crystal & space group & method & result \\
\hline
La-Ag compound La$_{3}$Ag & P4/mmm & DFT (r2SCAN) & nearest neighbours (La–Ag) 3.29 Å; nearest neighbours (La–La) 3.71 Å \\
thallium cobalt oxide (TlCo$_{2}$O$_{4}$) & P2/m & r²SCAN+U & nearest neighbours (Co–O) 1.86 Å; nearest neighbours (Tl–O) 2.75 Å \\
Ca3Sn2 & P43212 & DFT (r2SCAN) & nearest neighbours (Sn–Sn) 2.96 Å; nearest neighbours (Ca–Sn) 3.21 Å \\
lithium thallium rhenium chloride (Li$_{2}$TlReCl$_{8}$) & P$\bar{1}$ & r²SCAN+rVV10 & nearest neighbours (Li–Cl) 2.33 Å; nearest neighbours (Re–Cl) 2.33 Å; nearest neighbours (Tl–Cl) 2.78 Å \\
HfTiSi$_{2}$O$_{8}$ & I$\bar{4}$m2 & DFT (r2SCAN) & nearest neighbours (Si–O) 1.61 Å; nearest neighbours (Ti–O) 2.03 Å; nearest neighbours (Hf–O) 2.08 Å \\
potassium protactinium selenide (K$_{5}$PaSe$_{5}$) & C2/m & r²SCAN+rVV10 & nearest neighbours (Pa–Se) 2.74 Å; nearest neighbours (K–Se) 3.10 Å \\
calcium hafnium zirconium nitride (CaHf$_{2}$ZrN$_{4}$) & Imma & DFT (r2SCAN) & nearest neighbours (Hf–N) 2.22 Å; nearest neighbours (Zr–N) 2.33 Å; nearest neighbours (Ca–N) 2.37 Å \\
lutetium copper oxide (Lu$_{2}$CuO$_{4}$) & I4/mmm & r²SCAN+U & nearest neighbours (Cu–O) 1.90 Å; nearest neighbours (Lu–O) 2.20 Å \\
TaCuAl2 & P4/mmm & DFT (r2SCAN) & nearest neighbours (Cu–Al) 2.73 Å; nearest neighbours (Ta–Al) 2.73 Å \\
Ce2Sn5 & Cmmm & DFT (r2SCAN) & nearest neighbours (Sn–Sn) 3.02 Å; nearest neighbours (Ce–Sn) 3.27 Å \\
strontium nickel silicide (SrNi$_{2}$Si$_{2}$) & Cmcm & DFT (r2SCAN) & nearest neighbours (Ni–Si) 2.24 Å; nearest neighbours (Sr–Ni) 3.15 Å \\
IrPt5 & C2/m & DFT (r2SCAN) & nearest neighbours (Ir–Pt) 2.73 Å; nearest neighbours (Pt–Pt) 2.75 Å \\
rubidium sodium neptunium telluride (Rb$_{3}$NaNp$_{2}$Te$_{6}$) & C2/m & r²SCAN+rVV10 & nearest neighbours (Np–Te) 3.07 Å; nearest neighbours (Na–Te) 3.24 Å; nearest neighbours (Rb–Te) 3.55 Å \\
thallium calcium oxide (Tl$_{2}$Ca$_{2}$O$_{5}$) & Cmc2$_{1}$ & DFT (r2SCAN) & nearest neighbours (Tl–O) 2.09 Å; nearest neighbours (Ca–O) 2.25 Å \\
Tl$_{6}$SeS$_{2}$ & C2/m & r²SCAN+rVV10 & nearest neighbours (Tl–S) 2.89 Å; nearest neighbours (Tl–Se) 2.99 Å \\
Cs6Ag2O & P63mc & DFT (r2SCAN) & nearest neighbours (Cs–O) 2.84 Å; nearest neighbours (Cs–Ag) 4.01 Å \\